G0W0@ωB97X-D3(BJ)//ωB97X-D3(BJ) predicts that gaseous InH(NMe3) (name: hydrido(trimethylamine)indium) (remark: not checked against measurements) has a binding energy of occupied level 8 (counted from the highest, with levels of like energy grouped) of 16.9 eV, a binding energy of occupied level 9 (counted from the highest, with levels of like energy grouped) of 20.4 eV, a binding energy of occupied level 10 (counted from the highest, with levels of like energy grouped) of 23.1 eV, a binding energy of occupied level 11 (counted from the highest, with levels of like energy grouped) of 23.6 eV and a binding energy of occupied level 12 (counted from the highest, with levels of like energy grouped) of 29.3 eV.
G0W0@ωB97X-D3(BJ)//ωB97X-D3(BJ) predicts that gaseous TeCl(NCO) (name: chloro(isocyanato)tellurium) (remark: not checked against measurements) has a binding energy of occupied level 8 (counted from the highest, with levels of like energy grouped) of 17.7 eV, a binding energy of occupied level 9 (counted from the highest, with levels of like energy grouped) of 21.2 eV, a binding energy of occupied level 10 (counted from the highest, with levels of like energy grouped) of 25.8 eV, a binding energy of occupied level 11 (counted from the highest, with levels of like energy grouped) of 29.2 eV and a binding energy of occupied level 12 (counted from the highest, with levels of like energy grouped) of 34.2 eV.
G0W0@ωB97X-D3(BJ)//ωB97X-D3(BJ) predicts that gaseous GaF3(OMe2) (name: (dimethyl ether)trifluorogallium) (remark: not checked against measurements) has a binding energy of occupied level 8 (counted from the highest, with levels of like energy grouped) of 18.1 eV, a binding energy of occupied level 9 (counted from the highest, with levels of like energy grouped) of 18.1 eV, a binding energy of occupied level 10 (counted from the highest, with levels of like energy grouped) of 18.9 eV, a binding energy of occupied level 11 (counted from the highest, with levels of like energy grouped) of 23.1 eV, a binding energy of occupied level 12 (counted from the highest, with levels of like energy grouped) of 25.3 eV and a binding energy of occupied level 13 (counted from the highest, with levels of like energy grouped) of 27.4 eV.
G0W0@ωB97X-D3(BJ)//ωB97X-D3(BJ) gives gaseous InMe2(NH2) (name: amidodimethylindium) (remark: not checked against measurements) a binding energy of occupied level 8 (counted from the highest, with levels of like energy grouped) of 23.6 eV, a binding energy of occupied level 9 (counted from the highest, with levels of like energy grouped) of 23.8 eV, a binding energy of occupied level 10 (counted from the highest, with levels of like energy grouped) of 24.1 eV and a binding energy of occupied level 11 (counted from the highest, with levels of like energy grouped) of 25.6 eV.
G0W0@ωB97X-D3(BJ)//ωB97X-D3(BJ) gives gaseous SnMe(OH) (name: hydroxo(methyl)tin) (remark: not checked against measurements) a binding energy of occupied level 8 (counted from the highest, with levels of like energy grouped) of 22.0 eV and a binding energy of occupied level 9 (counted from the highest, with levels of like energy grouped) of 29.6 eV.
G0W0@ωB97X-D3(BJ)//ωB97X-D3(BJ) gives gaseous ZnEt(CF3) (name: ethyl(trifluoromethyl)zinc) (remark: not checked against measurements) a binding energy of occupied level 8 (counted from the highest, with levels of like energy grouped) of 15.4 eV, a binding energy of occupied level 9 (counted from the highest, with levels of like energy grouped) of 16.2 eV, a binding energy of occupied level 10 (counted from the highest, with levels of like energy grouped) of 17.2 eV, a binding energy of occupied level 11 (counted from the highest, with levels of like energy grouped) of 17.7 eV, a binding energy of occupied level 12 (counted from the highest, with levels of like energy grouped) of 18.8 eV and a binding energy of occupied level 13 (counted from the highest, with levels of like energy grouped) of 19.3 eV.
G0W0@ωB97X-D3(BJ)//ωB97X-D3(BJ) predicts that gaseous MeNO2 (name: nitromethane) (remark: not checked against measurements) has a binding energy of occupied level 8 (counted from the highest, with levels of like energy grouped) of 21.0 eV, a binding energy of occupied level 9 (counted from the highest, with levels of like energy grouped) of 26.3 eV, a binding energy of occupied level 10 (counted from the highest, with levels of like energy grouped) of 32.5 eV and a binding energy of occupied level 11 (counted from the highest, with levels of like energy grouped) of 37.9 eV.
G0W0@ωB97X-D3(BJ)//ωB97X-D3(BJ) gives gaseous AlH2(iPr) (name: dihydrido(isopropyl)aluminium) (remark: not checked against measurements) a binding energy of occupied level 8 (counted from the highest, with levels of like energy grouped) of 15.3 eV, a binding energy of occupied level 9 (counted from the highest, with levels of like energy grouped) of 15.6 eV, a binding energy of occupied level 10 (counted from the highest, with levels of like energy grouped) of 19.1 eV, a binding energy of occupied level 11 (counted from the highest, with levels of like energy grouped) of 22.3 eV and a binding energy of occupied level 12 (counted from the highest, with levels of like energy grouped) of 24.6 eV.
G0W0@ωB97X-D3(BJ)//ωB97X-D3(BJ) gives gaseous Te(iPr)Cl (name: chloro(isopropyl)tellurium) (remark: not checked against measurements) a binding energy of occupied level 8 (counted from the highest, with levels of like energy grouped) of 15.4 eV, a binding energy of occupied level 9 (counted from the highest, with levels of like energy grouped) of 16.1 eV, a binding energy of occupied level 10 (counted from the highest, with levels of like energy grouped) of 18.6 eV, a binding energy of occupied level 11 (counted from the highest, with levels of like energy grouped) of 20.3 eV, a binding energy of occupied level 12 (counted from the highest, with levels of like energy grouped) of 22.9 eV and a binding energy of occupied level 13 (counted from the highest, with levels of like energy grouped) of 25.0 eV.
G0W0@ωB97X-D3(BJ)//ωB97X-D3(BJ) gives gaseous ZnEtI (name: ethyliodozinc) (remark: not checked against measurements) a binding energy of occupied level 8 (counted from the highest, with levels of like energy grouped) of 17.4 eV, a binding energy of occupied level 9 (counted from the highest, with levels of like energy grouped) of 17.6 eV, a binding energy of occupied level 10 (counted from the highest, with levels of like energy grouped) of 20.4 eV, a binding energy of occupied level 11 (counted from the highest, with levels of like energy grouped) of 20.7 eV and a binding energy of occupied level 12 (counted from the highest, with levels of like energy grouped) of 24.2 eV.
G0W0@ωB97X-D3(BJ)//ωB97X-D3(BJ) predicts that gaseous GaF3(NHMe2) (name: (dimethylamine)trifluorogallium) (remark: not checked against measurements) has a binding energy of occupied level 8 (counted from the highest, with levels of like energy grouped) of 16.4 eV, a binding energy of occupied level 9 (counted from the highest, with levels of like energy grouped) of 17.0 eV, a binding energy of occupied level 10 (counted from the highest, with levels of like energy grouped) of 18.0 eV, a binding energy of occupied level 11 (counted from the highest, with levels of like energy grouped) of 18.9 eV, a binding energy of occupied level 12 (counted from the highest, with levels of like energy grouped) of 22.9 eV and a binding energy of occupied level 13 (counted from the highest, with levels of like energy grouped) of 24.6 eV.
G0W0@ωB97X-D3(BJ)//ωB97X-D3(BJ) predicts that gaseous Te(NHMe)2 (name: bis(methylamido)tellurium) (remark: not checked against measurements) has a binding energy of occupied level 8 (counted from the highest, with levels of like energy grouped) of 14.6 eV, a binding energy of occupied level 9 (counted from the highest, with levels of like energy grouped) of 15.1 eV, a binding energy of occupied level 10 (counted from the highest, with levels of like energy grouped) of 16.1 eV, a binding energy of occupied level 11 (counted from the highest, with levels of like energy grouped) of 19.2 eV, a binding energy of occupied level 12 (counted from the highest, with levels of like energy grouped) of 21.6 eV and a binding energy of occupied level 13 (counted from the highest, with levels of like energy grouped) of 22.0 eV.
G0W0@ωB97X-D3(BJ)//ωB97X-D3(BJ) predicts that gaseous InH2(NEtMe) (name: (ethylmethylamido)dihydridoindium) (remark: not checked against measurements) has a binding energy of occupied level 8 (counted from the highest, with levels of like energy grouped) of 14.3 eV, a binding energy of occupied level 9 (counted from the highest, with levels of like energy grouped) of 15.4 eV, a binding energy of occupied level 10 (counted from the highest, with levels of like energy grouped) of 15.4 eV, a binding energy of occupied level 11 (counted from the highest, with levels of like energy grouped) of 15.8 eV, a binding energy of occupied level 12 (counted from the highest, with levels of like energy grouped) of 19.2 eV and a binding energy of occupied level 13 (counted from the highest, with levels of like energy grouped) of 21.2 eV.
G0W0@ωB97X-D3(BJ)//ωB97X-D3(BJ) gives gaseous SiCl(OMe) (name: chloro(methoxo)silicon) (remark: not checked against measurements) a binding energy of occupied level 8 (counted from the highest, with levels of like energy grouped) of 23.3 eV, a binding energy of occupied level 9 (counted from the highest, with levels of like energy grouped) of 24.9 eV and a binding energy of occupied level 10 (counted from the highest, with levels of like energy grouped) of 31.8 eV.